First-principles data

| compound | case | method | result |
|---|---|---|---|
| gaseous [GaMe2(OH)]2 | - | PBE0-D3(BJ) | molecular dipole moment 0.02 D; HOMO eigenvalue -7.30 eV; theoretical E_gap (HOMO-LUMO) 6.78 eV; E_ZPVE 454.7 kJ mol⁻¹; S°_298 508 J/(mol K); harmonic wavenumber of the strongest infrared band 864 cm-1 |
| gaseous Zn(OtBu)2 | - | PBE0-D3(BJ) | molecular dipole moment 1.52 D; HOMO eigenvalue -7.35 eV; theoretical E_gap (HOMO-LUMO) 6.67 eV; E_ZPVE 657.6 kJ mol⁻¹; S°_298 511 J/(mol K); harmonic wavenumber of the strongest infrared band 1008 cm-1 |
| gaseous Nb(SiH2CH3)(CH3)2Cl2 | - | ωB97X-D3(BJ) | electric dipole moment 0.25 D |
| isolated neutral H–Te atom pair | lowest electronic state found, positive when Te carries the partial positive charge | scalar-relativistic r2SCAN | dipole moment function μ(R) at R = 0.05 Å -0.17 D; dipole moment function μ(R) at R = 0.07 Å -0.11 D; dipole moment function μ(R) at R = 0.1 Å -0.11 D; dipole moment function μ(R) at R = 0.125 Å -0.12 D; dipole moment function μ(R) at R = 0.15 Å -0.13 D; dipole moment function μ(R) at R = 0.2 Å -0.12 D |